{"compound": "AlN", "space_group": "P6_3mc, #186", "system": "wurtzite structure, in shear on (0001) along [2-1-10], other stresses relaxed", "method": "HSE06 on r²SCAN geometries", "remark": "the same calculation in r2SCAN missed its lab check", "theoretical shear strength estimated at the r2SCAN peak-stress strain [GPa]": 20.0}
{"compound": "Si", "space_group": "Fd-3m, #227", "system": "under a constant hydrostatic pressure of 4 GPa, in shear on (111) along [11-2], other stresses relaxed, stress and strain counted from the hydrostatic state", "method": "PBEsol", "remark": "not checked against measurements", "theoretical shear strength at the first true-stress peak [GPa]": 5.94, "engineering shear strain γ at the ideal shear strength [%]": 24.5}